{"compound": "cubic CsCdCl3", "space_group": "Pm-3m", "method": "r2SCAN+rVV10", "phonon cut-off frequency ν_max [cm-1]": 301, "zone-center wavenumber ν_LO of the highest longitudinal mode [cm-1]": 280, "mean vibrational frequency [cm-1]": 114, "Debye temperature from the mean phonon frequency [K]": 219, "largest phonon band gap [cm-1]": 8, "zero-point vibrational energy [meV per atom]": 21.2}
{"compound": "monoclinic Mg₃MoN₄", "space_group": "C2/m", "method": "r²SCAN", "phonon cut-off frequency ν_max [cm-1]": 916, "zone-center wavenumber ν_LO of the highest longitudinal mode [cm-1]": 916, "mean vibrational frequency [cm-1]": 419, "Debye temperature from the mean phonon frequency [K]": 804, "largest phonon band gap [cm-1]": 61, "zero-point vibrational energy [meV per atom]": 78.0}
{"compound": "cubic Cr₃Ga", "space_group": "Pm3̄n", "method": "r²SCAN", "phonon cut-off frequency ν_max [cm-1]": 275, "mean vibrational frequency [cm-1]": 185, "Debye temperature from the mean phonon frequency [K]": 354, "largest phonon band gap [cm-1]": 0, "zero-point vibrational energy [meV per atom]": 34.3, "specific isochoric heat capacity c_v at T = 298 K [J g⁻¹ K⁻¹]": 0.412}
{"compound": "tetragonal K₄MoO₁₂U₃", "space_group": "I4/mmm", "method": "r2SCAN+U", "remark": "may be too low, without LO-TO splitting", "phonon cut-off frequency ν_max [cm-1]": 831}